indium gallium oxide (amorphous, 2 In per 1 Ga), O atom (bonded to 3 In and 1 Ga; 3.16 Å from the defect) at an O vacancy holding two H (charge +2; as one H on metal and a hydroxyl; the missing O was bonded to 2 In and 1 Ga; nearest metals Ga at 1.9 Å, In at 2.2 Å, In at 2.2 Å, In at 3.4 Å and In at 3.7 Å) | DFT-r2SCAN (remark: such values missed their lab check; a learned potential made the glass; the sign means little, as η is near 1) | ¹⁷O quadrupolar coupling constant C_Q 2.09 MHz | η_Q 0.98
amorphous multicomponent oxide with In, Ga and Zn cations in a mole ratio of 2:3:1, O atom (bonded to 2 In and 2 Ga at 1.96 to 2.35 Å), undefected host, quenched structure no. 3 | HSE06 on r²SCAN geometries (remark: such values missed their lab check; a learned potential made the glass) | ¹⁷O quadrupolar coupling constant C_Q -3.92 MHz
amorphous multicomponent oxide with In, Ga and Zn cations in a mole ratio of 3:1:1, O atom (bonded to 3 In and 1 Zn; 2.91 Å from the defect) at an O vacancy holding one H (charge -1; as H on metal; the missing O was bonded to 2 In and 2 Zn; nearest metals Zn at 1.9 Å, In at 2.2 Å, In at 2.3 Å, Zn at 2.3 Å and Zn at 3.0 Å) | DFT-r2SCAN (remark: such values missed their lab check; a learned potential made the glass; it may ionize in a larger cell; metals trap two of the electrons, and in HSE06 such forms are almost never as stable as charge +1) | ¹⁷O quadrupolar coupling constant C_Q 2.33 MHz | η_Q 0.69
indium gallium oxide (amorphous, 1 In per 2 Ga), O atom (bonded to 2 In and 2 Ga at 1.86 to 2.19 Å), undefected host, quenched structure no. 7 | DFT-r2SCAN (remark: such values missed their lab check; a learned potential made the glass) | ¹⁷O quadrupolar coupling constant C_Q -1.53 MHz | η_Q 0.46